DFT results

TiV2W [Immm], (100) biaxial strain, ε_∥ = -3%, ε_⊥ = 0 | vdW-DF3-opt2 | density of states within about 0.2 eV of the Fermi level 1.356 states/eV per atom | mean Fermi velocity 3.234 10⁵ m/s
ScAgO2 [P3m1] | hybrid DFT (HSE06) | formation energy -2.32 eV per atom